Computed values

With HSE06, we obtain for Na$_{2}$ScMnSe$_{4}$ (P2/m, No. 10) a mean atomic volume of 22.5 Å3/atom.
Calculations on MgCd$_{3}$SSe$_{3}$ (R3m, No. 160) (-1% biaxial strain in the (0001) plane) with DD-RSH-CAM yield a computed minimum vertical band gap of 2.331 eV.
With PET-MAD-S 1.6 (machine-learned potential), we obtain for Sc2TiZn (P4/mmm) (remark: without LO-TO splitting) a highest-frequency Γ mode without LO–TO splitting of 221 cm-1.
With bond-order (force field), we obtain for CdZn$_{4}$Te$_{5}$ (P3m1, No. 156) (+2% biaxial strain in the (0001) plane) a mean atomic volume of 29.3 Å3/atom.
Calculations on HgZn3SeTe3 (Pmm2) (+3.38% shear strain between [100] and [010]) with Stillinger-Weber (force field) yield a frequency of the lowest Γ-point optical mode (negative values denote imaginary frequencies) of 47.13 cm-1.
Calculations on Hf$_{2}$Ti$_{2}$CN$_{3}$ (Pmm2, No. 25) with rVV10 (remark: doubtful: it includes the strain energy of another functional's geometry) yield a heat of formation of -1.56 eV atom⁻¹.
With HISS+SOC, we obtain for K2AuBr2Cl2 (Cmmm) (-1.5% biaxial strain in the (001) plane) a computed band gap of 0.00 eV.
With HSEsol, we obtain for Ti$_{2}$ZrVGe$_{2}$ (P-4m2, No. 115) (remark: without LO-TO splitting) a highest-frequency Γ mode without LO–TO splitting of 350 cm-1.
Calculations on BaSr$_{3}$Mg$_{2}$As$_{4}$ (Cm, No. 8) with r²SCAN+D3(BJ) (remark: doubtful: it includes the strain energy of another functional's geometry) yield a heat of formation of -1.27 eV atom⁻¹.
With HSE06, we obtain for L12 Fe$_{3}$Ga (Pm-3m, No. 221) (+1% biaxial strain in the (001) plane) a magnetic moment per atom of 2.10 Bohr magnetons per atom.
Calculations on BaAu2P4 (Fddd) (-1% biaxial strain in the (010) plane) with PET-MAD-S 1.6 (machine-learned potential) yield a frequency of the lowest Γ-point optical mode (negative values denote imaginary frequencies) of 18.39 cm-1.
Calculations on Na$_{5}$Sn$_{2}$ (R-3m, No. 166) with optB86b-vdW yield a near-Fermi-level density of states (DOS, window half-width ≈ 0.2 eV) of 0.261 states/eV per atom.
With LDA, we obtain for SrCaZn$_{2}$Cl$_{8}$ (I-4, No. 82) a m$_{e}$* of 0.38 m₀.
With OFR2, we obtain for CrB-type ScSi a mean atomic volume of 17.9 Å3/atom.
With PBEsol, we obtain for Sr3PbO4 (Amm2) a mean atomic volume of 17.0 Å3/atom.
Calculations on TiNbRh$_{2}$Pt$_{2}$Zn$_{2}$ (C222, No. 21) with PBEsol+SOC yield a near-Fermi-level density of states (DOS, window half-width ≈ 0.2 eV) of 0.379 states/eV per atom.